gas-phase electron-impact dissociative ionization e + SiCl₃(OH) → SiCl₃⁺ + OH + 2e by B2GP-PLYP-D3(BJ)//ωB97X-D3(BJ) (remark: not checked against measurements) -> thermochemical threshold at 0 K 13.30 eV
electron-induced dipolar dissociation of gaseous CHI into H⁻ and CI⁺ by r²SCAN-D4//ωB97X-D3(BJ) (remark: not checked against measurements; a ground state's spin is unsure) -> thermochemical threshold at 0 K 11.33 eV
gas-phase dissociative electron attachment e⁻ + BMe2I → BMe2 + I⁻ by r²SCAN-D4//ωB97X-D3(BJ) (remark: not checked against measurements) -> thermochemical threshold at 0 K 0.58 eV
electron-induced dipolar dissociation of gaseous SiHI into H⁻ and SiI⁺ by B2GP-PLYP-D3(BJ)//ωB97X-D3(BJ) (remark: not checked against measurements) -> thermochemical threshold at 0 K 9.59 eV
gas-phase EI fragmentation GeHFCl₂ + e⁻ → [GeHCl₂]⁺ + F + 2e⁻ by ωB97M-V//ωB97X-D3(BJ) (remark: not checked against measurements) -> thermochemical threshold at 0 K 13.41 eV
gas-phase dissociative electron attachment e⁻ + RuCp(dmpd) → RuCp⁻ + dmpd, dmpd: 2,4-dimethylpentadienyl by r²SCAN-D4//ωB97X-D3(BJ) (remark: not checked against measurements; the double hybrid and the other functionals disagree; a ground state's spin is unsure) -> thermochemical threshold at 0 K 4.38 eV
gas-phase dissociative electron attachment e⁻ + Mg(NMe2)(OH) → Mg(OH)⁻ + NMe2 by CCSD(T)//ωB97X-D3(BJ) (remark: not checked against measurements) -> thermochemical threshold at 0 K 1.78 eV
gas-phase dissociative ionization e⁻ + InH2Et → InHEt⁺ + H + 2 e⁻ by CCSD(T)//ωB97X-D3(BJ) (remark: not checked against measurements) -> thermochemical threshold at 0 K 9.15 eV